Calculated properties

Task: estimate the DFT-LDA result for MgI2 (space group R-3m) (+3% biaxial strain in the (0001) plane).
Answer: computed smallest direct gap 3.160 eV

Task: estimate the DFT (PBEsol) result for K2PbSnO3 (space group C2).
Answer: hole mass (harmonic mean over directions) 0.232 m_e

Q: What does DFT (PBE) give for WHfO5 (space group Pm, No. 6) (uniaxial [001] strain of +2.4%)?
A: The computed smallest direct gap is 0.942 eV.

Q: What does DFT-LDA give for GeSi2O6 (space group C222, No. 21) (uniaxial [001] strain of -0.75%)?
A: The volume is 15 Å³/atom.

Q: What does PBE+D3(BJ) give for Bi4SSeTe4 (space group C2/m) (at 8 GPa)?
A: The lattice constant a is 18.89 Å, the lattice constant b is 4.099 Å, the lattice constant c is 7.098 Å, the density is 8.876 g/cm³, the mean distance to the nearest neighbour is 2.934 Å and the shortest distance from S to its first shell of neighbours is 2.901 Å.

Task: estimate the DFT (PBEsol) result for Ga3PAs2 (space group P3m1, No. 156) (uniaxial [1-100] strain of -3%).
Answer: electron effective mass 0.29 m_e

Q: What does DFT (PBEsol) give for a two-dimensional (2D) nanosheet of SnTaSe4?
A: The work function is 5.5 eV.

Q: What does DFT (PBEsol) give for TaWMo2C4 (space group P-6m2)?
A: The lattice constant a is 3.602 Å, the lattice constant c is 8.586 Å, the density is 10.41 g/cm³, the mean distance to the nearest neighbour is 2.080 Å, the shortest distance from Mo to its first shell of neighbours is 2.080 Å and the longest distance from Mo to its first shell of neighbours is 2.167 Å.